Formula  Space group  Method  Average imaginary part of the interband relative permittivity (800–2500 nm)
OsHo2Ge2  C2/m  DFT (r2SCAN)  23
GaY2Se  Cmcm  DFT (r2SCAN)  24
Au2SrGe  Cmcm  DFT (r2SCAN)  30
AlGaRh2  Pmma  DFT (r2SCAN)  19
ZnNiZr2  P4/mmm  DFT (r2SCAN)  40
HfSc5As6  C2/m  DFT (r2SCAN)  7.0
CuPt4Pd3  C2/m  DFT (r2SCAN)  71
TaInS2  P-6m2  DFT (r2SCAN)  26